Relaxed structures from a DFT study of interstitial Na at the C core of the basal 90° Shockley partial in SiC (P63mc)

They can include metastable forms and reference structures, such as a clean host or a free molecule. Learned potentials proposed many of the starting structures, and made any amorphous part.

The defect in the dipole's cell (C448NaSi448, charge -1), relaxed in r2SCAN:
897
Lattice="19.5304 -20.1947 -1.4829 17.7455 20.1947 1.5496 0 0 12.3107" pbc="T T T"
C 19.079 -17.972 -0.01
Si 20.875 -17.344 -0.001
C 15.679 -15.429 -0.004
C 20.966 -15.45 0.014
Si 17.452 -14.805 0.007
Si 22.759 -14.823 0.024
C 17.495 -12.914 0.02
C 22.806 -12.917 0.038
Si 15.734 -12.283 0.016
Si 21.035 -12.287 0.032
C 10.43 -10.41 0.022
C 15.741 -10.408 0.026
C 21.053 -10.393 0.04
Si 13.969 -9.791 0.024
Si 19.275 -9.766 0.036
C 8.655 -7.936 0.018
C 13.958 -7.921 0.032
C 19.262 -7.872 0.044
Si 10.432 -7.354 0.036
Si 15.714 -7.28 0.037
C 15.681 -5.404 0.043
C 31.811 -5.323 0.032
Si 12.197 -4.892 0.036
Si 6.96 -4.799 0.005
Si 28.184 -4.578 0.034
C 12.217 -3.066 0.03
C 7.043 -2.911 -0.011
C 33.725 -2.817 0.008
C 28.173 -2.604 -0.001
Si 5.34 -2.231 -0.045
Si 31.96 -2.154 -0.014
C 15.372 -0.358 0.047
Si 26.376 -12.306 0.053
C 26.395 -10.39 0.055
Si 24.617 -9.745 0.051
C 24.62 -7.829 0.059
C 29.973 -7.829 0.051
Si 21.032 -7.235 0.053
Si 26.403 -7.178 0.063
C 10.442 -5.514 0.054
C 20.988 -5.345 0.065
C 26.391 -5.257 0.074
Si 17.424 -4.745 0.055
Si 22.754 -4.695 0.078
C 17.336 -2.854 0.063
C 22.646 -2.801 0.103
Si 10.531 -2.405 0.147
Si 15.548 -2.249 0.055
Si 20.824 -2.191 0.086
Si 26.236 -2.075 0.122
C 20.615 -0.307 0.1
Si 18.816 0.316 0.07
Si 24.06 0.372 0.176
C 25.852 -0.22 0.288
C 11.017 -0.57 0.509
C 29.613 -0.197 1.305
C 12.614 -0.547 1.367
C 8.071 -0.399 1.419
Si 4.697 0.303 1.437
Si 31.399 0.384 1.433
Si 18.227 -17.336 1.529
C 18.316 -15.445 1.544
Si 14.826 -14.78 1.536
C 7.801 -5.452 1.548
C 4.431 -2.858 1.497
C 30.995 -2.763 1.536
Si 7.937 -2.293 1.528
Si 2.7 -2.209 1.49
Si 34.658 -2.19 1.542
Si 29.208 -2.053 1.501
C 2.88 -0.313 1.455
C 34.857 -0.296 1.505
Si 36.656 0.331 1.527
C 4.888 2.195 1.477
C 31.574 2.272 1.506
Si 6.72 2.789 1.487
Si 33.346 2.879 1.525
Si 28.162 3.025 1.524
C 6.789 4.697 1.517
C 28.175 4.872 1.54
Si 29.944 5.452 1.541
C 8.621 7.233 1.548
C 12.203 9.769 1.547
Si 10.428 10.434 1.543
Si 15.775 10.399 1.55
C 15.8 12.303 1.535
C 21.11 12.296 1.547
Si 17.585 12.929 1.537
Si 12.242 12.968 1.53
C 17.642 14.821 1.523
C 22.927 14.792 1.541
Si 14.096 15.479 1.513
Si 19.434 15.454 1.526
C 19.541 17.35 1.508
Si 17.796 17.993 1.498
C 23.634 -15.465 1.563
Si 20.098 -14.814 1.555
C 14.854 -12.899 1.552
C 20.146 -12.916 1.568
C 25.477 -12.935 1.589
Si 13.089 -12.273 1.551
Si 18.379 -12.288 1.562
Si 23.703 -12.291 1.581
C 13.09 -10.41 1.562
C 18.392 -10.402 1.572
C 23.723 -10.386 1.587
Si 11.316 -9.802 1.565
Si 16.618 -9.777 1.568
Si 21.942 -9.755 1.583
Si 27.289 -9.747 1.596
C 11.312 -7.945 1.576
C 16.603 -7.893 1.577
C 21.935 -7.853 1.592
C 27.298 -7.819 1.599
Si 7.78 -7.314 1.553
Si 13.075 -7.324 1.579
Si 18.365 -7.255 1.584
Si 23.712 -7.21 1.6
Si 29.081 -7.174 1.589
C 13.061 -5.472 1.589
C 18.323 -5.371 1.594
C 23.678 -5.312 1.614
C 29.095 -5.239 1.576
Si 9.573 -4.87 1.581
Si 14.796 -4.796 1.588
Si 20.077 -4.722 1.606
Si 30.924 -4.664 1.567
Si 25.455 -4.646 1.622
C 9.614 -3.031 1.609
C 14.742 -2.916 1.593
C 19.974 -2.83 1.621
Si 12.959 -2.376 1.571
Si 18.172 -2.216 1.607
Si 23.505 -2.157 1.649
C 17.993 -0.328 1.605
Si 16.198 0.287 1.575
C 10.314 2.075 1.627
C 15.957 2.182 1.591
C 21.257 2.23 1.619
C 26.428 2.394 1.63
Si 12.267 2.712 1.557
Si 17.712 2.83 1.599
Si 22.991 2.881 1.628
C 12.203 4.631 1.569
C 17.616 4.72 1.587
C 22.923 4.766 1.6
Si 8.597 5.307 1.55
Si 14.002 5.301 1.575
Si 19.38 5.365 1.591
Si 24.664 5.44 1.591
C 13.98 7.218 1.563
C 19.339 7.259 1.577
C 24.644 7.311 1.576
C 29.951 7.32 1.559
Si 12.195 7.851 1.558
Si 17.556 7.874 1.57
Si 22.871 7.906 1.578
Si 28.179 7.929 1.561
C 17.55 9.767 1.556
C 22.862 9.78 1.567
Si 21.094 10.407 1.56
Si 26.4 10.396 1.57
Si 22.885 12.912 1.552
C 25.366 -2.746 1.656
C 23.238 -0.278 1.7
Si 9.837 0.109 1.704
Si 21.44 0.337 1.65
Si 26.627 0.549 1.87
Si 28.827 0.55 2.807
Si 5.313 -2.232 3.038
C 5.457 -0.336 2.998
C 32.224 -0.267 2.986
Si 2.026 0.321 3.003
Si 7.254 0.259 2.992
Si 34.019 0.345 3.038
C 2.205 2.214 3.02
C 7.555 2.154 3.05
C 29.002 2.397 3.043
Si 4.016 2.831 3.028
C 16.882 17.359 3.039
C 19.079 -17.974 3.069
Si 20.874 -17.347 3.081
C 20.967 -15.452 3.093
C 15.68 -15.429 3.073
Si 17.453 -14.806 3.084
Si 22.759 -14.823 3.105
C 17.496 -12.914 3.098
C 22.806 -12.918 3.116
Si 15.734 -12.282 3.094
Si 21.035 -12.287 3.11
Si 26.375 -12.306 3.135
C 10.429 -10.409 3.101
C 15.74 -10.408 3.105
C 21.053 -10.393 3.118
C 26.395 -10.39 3.133
Si 13.968 -9.788 3.106
Si 19.275 -9.766 3.114
Si 24.617 -9.745 3.129
C 8.655 -7.931 3.093
C 13.957 -7.919 3.12
C 19.262 -7.872 3.123
C 24.62 -7.829 3.137
C 29.973 -7.829 3.129
Si 10.428 -7.33 3.112
Si 15.714 -7.28 3.12
Si 21.031 -7.235 3.132
Si 26.403 -7.178 3.14
C 10.426 -5.48 3.129
C 15.681 -5.408 3.13
C 20.987 -5.345 3.145
C 31.812 -5.323 3.109
Si 6.956 -4.793 3.078
Si 12.179 -4.84 3.126
Si 17.424 -4.749 3.136
Si 28.184 -4.578 3.111
C 12.16 -2.994 3.127
C 7.026 -2.907 3.055
C 17.337 -2.861 3.144
C 33.727 -2.817 3.085
C 28.173 -2.604 3.077
Si 15.546 -2.276 3.138
Si 31.962 -2.154 3.063
C 15.373 -0.391 3.08
Si 13.584 0.138 3.105
C 13.258 2.127 3.117
C 18.616 2.208 3.143
C 34.189 2.235 3.063
Si 9.395 2.758 3.136
Si 15.018 2.793 3.124
Si 30.759 2.943 3.051
C 9.474 4.666 3.111
C 14.925 4.69 3.117
C 20.278 4.738 3.134
C 25.545 4.839 3.131
C 30.805 4.816 3.076
Si 5.907 5.344 3.062
Si 11.287 5.272 3.107
Si 16.702 5.341 3.121
Si 22.031 5.388 3.135
Si 27.298 5.473 3.09
C 11.299 7.204 3.097
C 16.666 7.242 3.109
C 21.997 7.275 3.118
C 27.294 7.333 3.099
Si 9.519 7.862 3.091
Si 14.875 7.854 3.102
Si 20.22 7.888 3.114
Si 25.521 7.926 3.112
C 9.534 9.786 3.082
C 14.878 9.759 3.089
C 20.211 9.773 3.1
C 25.514 9.786 3.109
Si 13.102 10.406 3.084
Si 18.44 10.403 3.093
Si 23.744 10.406 3.104
C 13.126 12.32 3.071
C 18.461 12.299 3.078
C 23.751 12.282 3.094
Si 14.919 12.937 3.07
Si 20.24 12.927 3.082
C 14.973 14.835 3.056
C 20.293 14.815 3.069
Si 22.077 15.442 3.072
Si 16.775 15.461 3.058
C 26.391 -5.257 3.151
Si 22.753 -4.695 3.157
C 22.644 -2.801 3.183
Si 10.406 -2.381 3.184
Si 20.82 -2.191 3.167
Si 26.236 -2.075 3.199
C 20.607 -0.307 3.184
Si 18.802 0.314 3.158
C 23.871 2.263 3.174
Si 20.363 2.85 3.152
Si 25.57 2.977 3.166
C 10.144 -0.661 3.29
Si 24.06 0.372 3.253
Na 11.47 0.902 3.278
C 25.852 -0.22 3.365
C 29.614 -0.197 4.382
Si 31.401 0.383 4.51
C 17.969 19.889 4.55
Si 18.225 -17.336 4.608
C 23.629 -15.461 4.648
C 18.315 -15.445 4.622
Si 14.826 -14.779 4.613
Si 20.096 -14.813 4.632
C 14.853 -12.898 4.63
C 20.145 -12.915 4.645
Si 13.088 -12.272 4.629
Si 18.379 -12.288 4.64
C 13.087 -10.409 4.641
C 18.391 -10.402 4.65
Si 11.315 -9.795 4.64
Si 16.618 -9.775 4.648
C 11.308 -7.934 4.649
Si 7.776 -7.317 4.627
C 7.789 -5.46 4.621
Si 30.925 -4.664 4.644
C 4.417 -2.865 4.582
C 30.996 -2.763 4.614
Si 7.873 -2.286 4.604
Si 2.687 -2.212 4.575
Si 34.659 -2.19 4.62
Si 29.209 -2.053 4.578
C 12.852 -0.466 4.637
C 7.878 -0.388 4.576
C 2.841 -0.315 4.554
C 34.858 -0.296 4.584
Si 4.636 0.301 4.553
Si 36.656 0.329 4.608
C 4.867 2.194 4.58
C 31.575 2.272 4.583
Si 6.696 2.795 4.603
Si 33.348 2.879 4.602
Si 28.162 3.025 4.602
C 6.78 4.701 4.612
C 28.175 4.872 4.618
Si 29.943 5.453 4.619
C 8.619 7.232 4.636
C 13.979 7.218 4.642
C 29.951 7.32 4.637
Si 12.193 7.849 4.635
Si 17.555 7.873 4.646
Si 28.178 7.929 4.64
C 12.202 9.767 4.624
C 17.55 9.766 4.632
C 22.861 9.78 4.643
Si 10.427 10.433 4.62
Si 15.774 10.398 4.625
Si 21.094 10.408 4.637
Si 26.401 10.4 4.647
C 15.799 12.302 4.611
C 21.108 12.296 4.624
Si 17.585 12.929 4.614
Si 22.883 12.914 4.629
Si 12.242 12.968 4.607
C 17.642 14.821 4.6
C 22.923 14.794 4.617
Si 14.097 15.479 4.591
Si 19.433 15.454 4.603
C 19.539 17.35 4.583
Si 17.795 17.993 4.575
C 25.474 -12.931 4.671
Si 23.702 -12.289 4.66
C 23.723 -10.385 4.665
Si 21.942 -9.755 4.66
Si 27.289 -9.745 4.674
C 16.604 -7.891 4.659
C 21.936 -7.853 4.669
C 27.298 -7.818 4.677
Si 13.068 -7.302 4.658
Si 18.365 -7.253 4.664
Si 23.713 -7.21 4.677
Si 29.081 -7.173 4.666
C 13.047 -5.44 4.673
C 18.321 -5.369 4.676
C 23.678 -5.311 4.691
C 29.095 -5.239 4.653
Si 9.551 -4.859 4.673
Si 14.788 -4.778 4.67
Si 20.074 -4.72 4.686
Si 25.455 -4.646 4.699
C 9.559 -3.019 4.72
C 14.719 -2.912 4.678
C 19.967 -2.828 4.702
C 25.366 -2.746 4.734
Si 12.938 -2.269 4.663
Si 18.159 -2.215 4.69
Si 23.506 -2.156 4.727
C 17.952 -0.329 4.689
Si 16.125 0.279 4.684
Si 21.441 0.338 4.727
C 10.274 2.081 4.715
C 15.937 2.178 4.666
C 21.258 2.23 4.696
C 26.428 2.394 4.708
Si 12.268 2.738 4.722
Si 17.701 2.823 4.675
Si 22.992 2.881 4.705
C 12.199 4.641 4.656
C 17.611 4.716 4.663
C 22.923 4.767 4.677
Si 8.59 5.306 4.651
Si 14.003 5.303 4.654
Si 19.376 5.362 4.667
Si 24.664 5.441 4.668
C 19.338 7.257 4.653
C 24.644 7.311 4.654
Si 22.871 7.906 4.654
C 23.239 -0.278 4.777
Si 9.659 0.121 4.835
Si 26.628 0.549 4.947
Si 28.828 0.55 5.884
C 19.074 -17.973 6.15
C 6.99 -2.955 6.131
Si 5.292 -2.248 6.131
Si 31.962 -2.154 6.141
C 5.402 -0.349 6.119
C 32.223 -0.267 6.063
Si 2.015 0.321 6.102
Si 7.171 0.252 6.095
Si 34.018 0.345 6.116
C 2.198 2.214 6.109
C 34.188 2.235 6.141
C 29.002 2.396 6.12
Si 4.007 2.835 6.122
Si 30.759 2.943 6.128
C 13.126 12.321 6.148
Si 14.919 12.937 6.147
C 14.973 14.835 6.133
C 20.288 14.812 6.147
Si 16.775 15.461 6.136
C 16.883 17.359 6.118
Si 20.868 -17.343 6.163
C 15.679 -15.429 6.15
C 20.963 -15.449 6.173
Si 17.452 -14.805 6.161
Si 22.754 -14.818 6.185
C 17.494 -12.913 6.175
C 22.804 -12.914 6.195
Si 15.733 -12.281 6.171
Si 21.034 -12.286 6.188
Si 26.377 -12.306 6.214
C 10.43 -10.407 6.176
C 15.738 -10.406 6.183
C 21.052 -10.392 6.196
C 26.396 -10.39 6.211
Si 13.966 -9.784 6.181
Si 19.275 -9.765 6.192
Si 24.617 -9.744 6.207
C 8.654 -7.931 6.169
C 13.954 -7.911 6.193
C 19.263 -7.872 6.201
C 24.62 -7.829 6.214
C 29.974 -7.827 6.206
Si 10.427 -7.331 6.187
Si 15.711 -7.272 6.198
Si 21.032 -7.234 6.209
Si 26.403 -7.177 6.218
C 10.42 -5.482 6.206
C 15.673 -5.397 6.211
C 20.988 -5.344 6.222
C 26.391 -5.257 6.229
C 31.812 -5.322 6.187
Si 6.937 -4.822 6.151
Si 12.153 -4.8 6.201
Si 17.416 -4.739 6.215
Si 22.753 -4.694 6.234
Si 28.184 -4.578 6.189
C 12.094 -2.913 6.214
C 17.317 -2.848 6.228
C 33.727 -2.817 6.163
C 28.174 -2.604 6.154
Si 15.517 -2.232 6.215
Si 20.821 -2.19 6.243
C 15.311 -0.348 6.242
Si 13.427 0.231 6.175
Si 18.801 0.315 6.229
C 7.562 2.14 6.16
C 13.233 2.145 6.221
C 18.615 2.21 6.216
Si 9.448 2.708 6.247
Si 15.013 2.791 6.206
Si 20.363 2.851 6.227
Si 25.57 2.977 6.243
C 9.485 4.642 6.206
C 14.928 4.691 6.194
C 20.278 4.739 6.21
C 25.545 4.839 6.208
C 30.805 4.815 6.154
Si 5.902 5.349 6.15
Si 11.291 5.284 6.198
Si 16.703 5.341 6.197
Si 22.031 5.388 6.211
Si 27.298 5.474 6.167
C 11.298 7.211 6.177
C 16.667 7.243 6.186
C 21.997 7.275 6.195
C 27.294 7.333 6.177
Si 9.519 7.866 6.173
Si 14.878 7.859 6.178
Si 20.22 7.887 6.189
Si 25.521 7.926 6.189
C 9.534 9.789 6.161
C 14.879 9.762 6.165
C 20.21 9.772 6.176
C 25.514 9.787 6.186
Si 13.102 10.407 6.16
Si 18.439 10.402 6.169
Si 23.743 10.404 6.181
C 18.459 12.298 6.155
C 23.747 12.279 6.171
Si 20.237 12.924 6.16
Si 22.07 15.436 6.152
C 22.645 -2.801 6.259
Si 10.315 -2.364 6.29
Si 26.236 -2.075 6.276
C 20.607 -0.306 6.256
Si 24.061 0.372 6.33
C 23.871 2.263 6.251
C 25.853 -0.219 6.442
C 9.711 -0.551 6.646
C 8.198 -0.547 7.406
C 29.614 -0.197 7.459
Si 31.4 0.383 7.587
C 17.962 19.888 7.638
Si 18.222 -17.334 7.687
C 23.628 -15.456 7.724
C 18.313 -15.444 7.7
Si 14.825 -14.779 7.691
Si 20.094 -14.811 7.711
C 14.852 -12.899 7.707
C 20.144 -12.913 7.723
C 25.473 -12.929 7.748
Si 13.088 -12.273 7.705
Si 18.378 -12.287 7.717
Si 23.701 -12.287 7.737
C 13.087 -10.41 7.715
C 18.391 -10.401 7.727
C 23.723 -10.384 7.743
Si 11.315 -9.796 7.717
Si 16.618 -9.774 7.723
Si 21.942 -9.754 7.738
C 11.308 -7.934 7.725
C 16.605 -7.89 7.732
C 21.936 -7.852 7.747
Si 7.775 -7.326 7.706
Si 13.066 -7.297 7.726
Si 18.366 -7.251 7.739
Si 29.082 -7.172 7.744
C 7.787 -5.47 7.701
C 13.038 -5.427 7.736
C 18.322 -5.366 7.75
C 29.095 -5.238 7.731
Si 14.774 -4.761 7.742
Si 30.925 -4.664 7.722
C 4.416 -2.875 7.675
C 30.995 -2.763 7.691
Si 7.871 -2.381 7.665
Si 2.689 -2.213 7.664
Si 34.657 -2.19 7.699
Si 29.208 -2.053 7.656
C 2.846 -0.315 7.654
C 34.853 -0.296 7.665
Si 4.646 0.305 7.658
Si 16.17 0.295 7.745
Si 36.649 0.33 7.691
C 4.874 2.199 7.667
C 15.953 2.193 7.745
C 31.575 2.272 7.66
Si 6.715 2.799 7.686
Si 33.347 2.879 7.68
Si 28.162 3.024 7.679
C 6.785 4.703 7.696
C 12.227 4.665 7.731
C 17.617 4.723 7.74
C 28.175 4.872 7.695
Si 8.601 5.297 7.733
Si 14.013 5.318 7.73
Si 19.38 5.366 7.744
Si 24.664 5.441 7.745
Si 29.943 5.452 7.696
C 8.622 7.229 7.715
C 13.987 7.23 7.719
C 19.34 7.259 7.73
C 24.644 7.311 7.731
C 29.95 7.32 7.714
Si 12.198 7.855 7.713
Si 17.557 7.875 7.723
Si 22.871 7.905 7.732
Si 28.179 7.931 7.716
C 12.204 9.771 7.701
C 17.55 9.767 7.71
C 22.86 9.778 7.721
Si 10.428 10.436 7.698
Si 15.775 10.4 7.703
Si 21.091 10.404 7.715
Si 26.401 10.4 7.723
C 15.799 12.303 7.689
C 21.103 12.29 7.702
Si 17.584 12.928 7.692
Si 22.877 12.903 7.707
Si 12.242 12.969 7.685
C 17.641 14.821 7.679
C 22.909 14.777 7.697
Si 14.097 15.479 7.668
Si 19.432 15.452 7.684
C 19.537 17.349 7.67
Si 17.793 17.992 7.658
Si 27.29 -9.744 7.752
C 27.299 -7.817 7.754
Si 23.713 -7.209 7.755
C 23.679 -5.311 7.769
Si 9.557 -4.889 7.757
Si 20.076 -4.719 7.761
Si 25.456 -4.646 7.777
C 9.564 -3.058 7.824
C 14.681 -2.871 7.752
C 19.971 -2.827 7.777
C 25.367 -2.746 7.811
Si 12.887 -2.264 7.755
Si 18.166 -2.208 7.761
Si 23.507 -2.156 7.803
C 12.585 -0.384 7.776
C 17.98 -0.322 7.767
Si 21.441 0.339 7.802
C 10.489 2.102 7.788
C 21.257 2.231 7.772
C 26.428 2.394 7.785
Si 12.296 2.755 7.754
Si 17.709 2.832 7.751
Si 22.991 2.882 7.782
C 22.923 4.767 7.755
C 23.239 -0.278 7.853
Si 10.697 0.205 7.985
Si 26.628 0.549 8.024
Si 7.486 0.215 9.041
Si 28.828 0.55 8.962
C 5.592 -0.348 9.131
C 32.221 -0.267 9.142
C 19.073 -17.971 9.227
Si 20.867 -17.34 9.237
C 15.679 -15.428 9.228
C 20.962 -15.446 9.25
Si 17.451 -14.805 9.239
Si 15.733 -12.282 9.249
C 8.654 -7.933 9.25
Si 6.949 -4.829 9.238
C 7.022 -2.958 9.228
C 33.726 -2.817 9.242
C 28.174 -2.604 9.232
Si 5.333 -2.244 9.2
Si 31.96 -2.154 9.219
Si 2.014 0.325 9.182
Si 13.523 0.265 9.245
Si 34.014 0.345 9.196
C 7.66 2.121 9.191
C 2.197 2.219 9.186
C 34.186 2.235 9.219
C 29.002 2.396 9.198
Si 4.008 2.842 9.194
Si 30.759 2.943 9.205
C 30.805 4.815 9.231
Si 5.902 5.353 9.224
Si 27.298 5.473 9.244
Si 9.523 7.869 9.248
C 9.535 9.791 9.238
C 14.881 9.765 9.244
Si 13.103 10.409 9.238
Si 18.438 10.402 9.248
C 13.126 12.322 9.226
C 18.458 12.297 9.234
C 23.746 12.274 9.249
Si 14.919 12.938 9.226
Si 20.236 12.922 9.238
C 14.972 14.835 9.212
C 20.286 14.808 9.228
Si 22.069 15.428 9.235
Si 16.774 15.46 9.215
C 16.881 17.358 9.199
Si 22.753 -14.817 9.26
C 17.495 -12.913 9.253
C 22.803 -12.913 9.272
Si 21.033 -12.285 9.265
Si 26.378 -12.304 9.287
C 10.43 -10.409 9.253
C 15.739 -10.407 9.259
C 21.052 -10.392 9.274
C 26.397 -10.389 9.288
Si 13.968 -9.788 9.253
Si 19.274 -9.765 9.269
Si 24.618 -9.744 9.284
C 13.957 -7.917 9.258
C 19.263 -7.871 9.277
C 24.62 -7.829 9.292
C 29.974 -7.827 9.284
Si 10.43 -7.341 9.269
Si 15.712 -7.272 9.268
Si 21.032 -7.234 9.286
Si 26.403 -7.177 9.296
C 10.428 -5.493 9.291
C 15.676 -5.393 9.274
C 20.989 -5.344 9.298
C 26.391 -5.257 9.306
C 31.812 -5.322 9.265
Si 12.164 -4.826 9.281
Si 17.42 -4.739 9.285
Si 22.754 -4.694 9.311
Si 28.184 -4.578 9.267
C 12.119 -2.946 9.3
C 17.325 -2.848 9.293
C 22.647 -2.801 9.337
Si 15.533 -2.232 9.278
Si 20.824 -2.19 9.319
C 15.34 -0.345 9.271
C 20.614 -0.305 9.335
Si 18.813 0.318 9.305
C 13.262 2.163 9.282
C 18.619 2.212 9.295
C 23.871 2.263 9.328
Si 9.544 2.684 9.309
Si 15.031 2.809 9.28
Si 20.365 2.853 9.306
Si 25.57 2.977 9.321
C 9.514 4.629 9.276
C 14.938 4.705 9.272
C 20.279 4.741 9.289
C 25.545 4.839 9.286
Si 11.311 5.29 9.268
Si 16.71 5.348 9.275
Si 22.032 5.388 9.29
C 11.303 7.217 9.254
C 16.671 7.248 9.264
C 21.998 7.275 9.273
C 27.294 7.333 9.253
Si 14.882 7.864 9.256
Si 20.22 7.887 9.268
Si 25.521 7.926 9.266
C 20.209 9.771 9.256
C 25.514 9.787 9.264
Si 23.742 10.401 9.259
Si 10.357 -2.388 9.385
Si 26.237 -2.075 9.354
Si 24.061 0.372 9.407
C 25.853 -0.22 9.52
C 9.975 -0.549 9.746
C 8.359 -0.519 10.485
C 29.612 -0.197 10.537
C 4.432 -2.864 10.74
Si 7.938 -2.353 10.749
Si 2.703 -2.21 10.73
Si 29.208 -2.053 10.734
C 2.896 -0.313 10.699
C 34.852 -0.296 10.742
Si 4.726 0.303 10.675
Si 31.399 0.384 10.666
C 4.9 2.198 10.715
C 31.574 2.272 10.738
Si 6.743 2.783 10.72
Si 14.096 15.479 10.747
Si 17.792 17.993 10.738
C 17.96 19.889 10.719
Si 18.223 -17.334 10.764
C 23.633 -15.461 10.794
C 18.314 -15.443 10.778
Si 14.825 -14.78 10.769
Si 20.095 -14.811 10.788
C 14.853 -12.9 10.785
C 20.144 -12.913 10.801
C 25.475 -12.933 10.82
Si 13.089 -12.274 10.782
Si 18.378 -12.287 10.795
Si 23.702 -12.289 10.813
C 13.09 -10.411 10.792
C 18.391 -10.401 10.804
C 23.723 -10.385 10.82
Si 11.316 -9.804 10.794
Si 16.617 -9.775 10.8
Si 21.942 -9.755 10.816
Si 27.29 -9.744 10.829
C 11.313 -7.946 10.803
C 16.603 -7.89 10.806
C 21.936 -7.853 10.824
C 27.298 -7.817 10.832
Si 7.78 -7.321 10.788
Si 13.076 -7.322 10.797
Si 18.365 -7.252 10.815
Si 23.713 -7.21 10.832
Si 29.081 -7.173 10.822
C 7.802 -5.46 10.786
C 13.062 -5.466 10.798
C 18.322 -5.367 10.824
C 23.679 -5.311 10.846
C 29.095 -5.238 10.809
Si 9.577 -4.887 10.845
Si 14.792 -4.78 10.816
Si 20.076 -4.72 10.837
Si 30.924 -4.664 10.8
C 14.731 -2.891 10.819
C 30.995 -2.763 10.769
Si 12.961 -2.303 10.819
Si 18.168 -2.212 10.835
Si 34.656 -2.19 10.777
C 12.796 -0.408 10.771
C 17.978 -0.325 10.838
Si 16.171 0.295 10.814
Si 36.647 0.332 10.767
C 15.953 2.19 10.823
Si 12.322 2.766 10.825
Si 17.712 2.832 10.831
Si 33.346 2.879 10.758
Si 28.162 3.024 10.757
C 6.795 4.694 10.752
C 12.239 4.67 10.808
C 17.617 4.723 10.82
C 22.923 4.767 10.833
C 28.174 4.872 10.773
Si 8.607 5.299 10.79
Si 14.02 5.323 10.808
Si 19.381 5.366 10.824
Si 24.664 5.441 10.823
Si 29.943 5.452 10.774
C 8.623 7.23 10.784
C 13.99 7.233 10.797
C 19.34 7.259 10.81
C 24.645 7.311 10.809
C 29.951 7.32 10.791
Si 12.2 7.857 10.791
Si 17.557 7.875 10.803
Si 22.871 7.905 10.81
Si 28.179 7.929 10.793
C 12.205 9.772 10.78
C 17.55 9.768 10.79
C 22.86 9.778 10.8
Si 10.429 10.437 10.775
Si 15.775 10.4 10.783
Si 21.092 10.404 10.793
Si 26.401 10.397 10.803
C 15.799 12.303 10.768
C 21.105 12.29 10.78
Si 17.584 12.928 10.77
Si 22.879 12.902 10.785
Si 12.242 12.969 10.763
C 17.64 14.82 10.758
C 22.917 14.777 10.777
Si 19.431 15.452 10.763
C 19.535 17.347 10.75
Si 25.456 -4.646 10.855
C 9.62 -3.045 10.924
C 19.971 -2.828 10.853
C 25.367 -2.746 10.889
Si 23.507 -2.157 10.881
C 23.242 -0.278 10.931
Si 21.446 0.339 10.88
C 10.54 2.082 10.884
C 21.259 2.231 10.851
C 26.428 2.394 10.863
Si 22.992 2.882 10.861
Si 11.023 0.182 11.07
Si 26.627 0.549 11.103
Si 28.827 0.55 12.04
Si 7.459 0.248 12.133
C 5.583 -0.339 12.187
C 32.221 -0.266 12.22
Si 2.035 0.324 12.235
C 7.639 2.144 12.247
Si 13.566 0.222 12.313
Si 34.014 0.346 12.273
C 2.206 2.217 12.252
C 34.186 2.236 12.297
C 29.002 2.396 12.276
Si 4.019 2.835 12.254
Si 30.759 2.943 12.284
C 9.502 4.647 12.333
C 30.805 4.815 12.309
Si 5.907 5.346 12.289
Si 11.302 5.288 12.336
Si 27.299 5.473 12.322
C 11.302 7.214 12.33
C 16.668 7.245 12.343
C 27.294 7.333 12.331
Si 9.522 7.868 12.322
Si 14.879 7.86 12.337
Si 20.221 7.888 12.347
Si 25.521 7.925 12.345
C 9.535 9.79 12.314
C 14.88 9.763 12.324
C 20.21 9.772 12.334
C 25.515 9.785 12.342
Si 13.103 10.408 12.317
Si 18.439 10.403 12.327
Si 23.744 10.403 12.338
C 13.126 12.322 12.304
C 18.46 12.299 12.312
C 23.75 12.278 12.328
Si 14.919 12.937 12.304
Si 20.239 12.924 12.316
C 14.972 14.834 12.289
C 20.292 14.812 12.304
Si 22.076 15.436 12.308
Si 16.774 15.461 12.292
C 16.879 17.358 12.276
C 13.259 2.128 12.357
C 18.62 2.21 12.373
C 23.871 2.263 12.407
Si 9.505 2.715 12.352
Si 15.029 2.798 12.364
Si 20.366 2.852 12.384
Si 25.57 2.977 12.399
C 14.932 4.694 12.352
C 20.279 4.74 12.367
C 25.545 4.839 12.364
Si 16.707 5.344 12.356
Si 22.032 5.388 12.368
C 21.998 7.275 12.352
C 17.974 19.89 13.784
